Crystal; Symmetry; Case; Method; Remark; Result; measured
K2Al3Ga3; R3m; -; PW91; -; DOS within ~0.2 eV of E_F 0.272 states/eV per atom; -
Ba2Pd4PAs3; P4mm; -; SCAN; doubtful; DOS within ~0.2 eV of E_F 0.358 states/eV per atom; -
WReS4; P-6m2; at 4.5 GPa; rev-vdW-DF2; -; "DOS within ~0.2 eV of E_F 0.527 states/eV per atom; maximum atom-resolved spin moment 0.000 μ_B"; -
TaMoS4; P-6m2, no. 187; at the lattice parameters of MoReS4; rev-vdW-DF2; -; DOS within ~0.2 eV of E_F 0.392 states/eV per atom; -
MoTiN2; P63/mmc, no. 194; +2% biaxial strain parallel to (0001); r²SCAN; -; DOS within ~0.2 eV of E_F 0.616 states/eV per atom; -
ordered Hf0.25Zr0.75N; C2/m, no. 12; under uniaxial strain of -3% in the [100] direction, other dimensions fixed; PBE; -; "DOS within ~0.2 eV of E_F 0.316 states/eV per atom; strain-induced change in total energy 15.20 meV atom⁻¹; axial stress under uniaxial loading (tensile positive) -13.58 GPa"; -
fcc Ti; -; -; PBE; -; "DOS within ~0.2 eV of E_F 1.725 states/eV per atom; ⟨v_F⟩ 3.379 10⁵ m/s; VRH shear modulus G 37.52 GPa; isotropic Young's modulus in the Voigt–Reuss–Hill (VRH) scheme 100.8 GPa; elastic stiffness constant C11 132.7 GPa; elastic stiffness constant C12 94.34 GPa"; "Ti (P63/mmc): shear modulus 44.8 GPa (99.0% Ti); Ti (hcp, P63/mmc): Young's modulus 110 GPa"
WNbC2; Pmmm, no. 47; at p = 3 GPa; r²SCAN; -; "DOS within ~0.2 eV of E_F 0.574 states/eV per atom; ⟨v_F⟩ 5.029 10⁵ m/s"; -
PbGaTi6; P-6m2, no. 187; at p = 2 GPa; PBEsol; doubtful; DOS within ~0.2 eV of E_F 0.855 states/eV per atom; -
eta2-CuAl; C2/m, no. 12; +3% uniaxial deformation along [001]; r²SCAN; -; "DOS within ~0.2 eV of E_F 0.199 states/eV per atom; strain-induced change in total energy 6.174 meV atom⁻¹; axial stress under uniaxial loading (tensile positive) 4.888 GPa"; -
WMoGeSi3; Cm; -; WC; -; DOS within ~0.2 eV of E_F 0.099 states/eV per atom; -
CuLaSrO4; I4mm, no. 107; +3% biaxial strain parallel to (001); RPBE; -; DOS within ~0.2 eV of E_F 0.231 states/eV per atom; -
SiC; I-4m2, no. 119; -1% biaxial strain parallel to (001); PBE+D3(BJ)-ATM; -; "DOS within ~0.2 eV of E_F 0.193 states/eV per atom; average in-plane normal stress (+ tensile, − compressive) -2.820 GPa"; -
SnAl2PbO6; R32, no. 155; -; PBEsol; -; DOS within ~0.2 eV of E_F 0.066 states/eV per atom; -
ordered LiCa2Zn0.5Cd0.5; R-3m, no. 166; -; PBEsol; -; DOS within ~0.2 eV of E_F 0.974 states/eV per atom; -
Lu8Te; P-62m, no. 189; -2% uniaxial deformation along [11-20]; r²SCAN; -; "DOS within ~0.2 eV of E_F 0.835 states/eV per atom; strain-induced change in total energy 3.182 meV atom⁻¹; axial stress under uniaxial loading (tensile positive) -1.809 GPa"; -
BiSnCuCo; P3m1, no. 156; at the lattice parameters of AuCuSnBi; rSCAN; -; "DOS within ~0.2 eV of E_F 0.638 states/eV per atom; spin polarisation near the Fermi level -35.27 %; maximum atom-resolved spin moment 1.569 μ_B"; -
FeNiB; Ima2; -1.2% uniaxial strain along [010]; PBEsol; -; "DOS within ~0.2 eV of E_F 0.789 states/eV per atom; spin polarisation near the Fermi level -33.97 %; maximum atom-resolved spin moment 1.789 μ_B; strain-induced change in total energy 1.246 meV atom⁻¹; axial stress under uniaxial loading (tensile positive) -3.893 GPa"; -
orthorhombic Cu2GeSe3; Imm2, no. 44; -; r²SCAN; -; DOS within ~0.2 eV of E_F 0.128 states/eV per atom; -
ordered Cd0.75Hg0.25Se; R-3m, no. 166; -; PBEsol; -; DOS within ~0.2 eV of E_F 0.392 states/eV per atom; -
AgRhBaAs2; I-4m2, no. 119; +3% biaxial strain parallel to (001); PBEsol; -; "DOS within ~0.2 eV of E_F 0.556 states/eV per atom; strain-induced change in total energy 9.245 meV atom⁻¹; average in-plane normal stress (+ tensile, − compressive) 2.472 GPa"; -
Al2ErGe2; P-3m1, no. 164; -; PBE; -; "DOS within ~0.2 eV of E_F 3.405 states/eV per atom; spin polarisation near the Fermi level -94.87 %; maximum atom-resolved spin moment 2.377 μ_B"; -
TiN; -; -; PBE; -; "DOS within ~0.2 eV of E_F 0.427 states/eV per atom; ⟨v_F⟩ 6.985 10⁵ m/s"; -
V2CP; P4/mmm, no. 123; -; TPSS; -; "DOS within ~0.2 eV of E_F 0.785 states/eV per atom; ⟨v_F⟩ 4.071 10⁵ m/s"; -